First-principles data

α-Si3N4 (P31c), interstitial H; DD-RSH-CAM; d_min(H–N), q = +1 1.01 Å; d_min(H–Si), q = -1 1.55 Å
AlN, interstitial hydrogen atom; DD-RSH-CAM; d_min(H–N), q = +1 1.01 Å; d_min(H–Al), q = -1 1.75 Å
c-BN, interstitial hydrogen atom; DD-RSH-CAM; d_min(H–N), q = +1 1.00 Å; d_min(H–B), q = -1 1.17 Å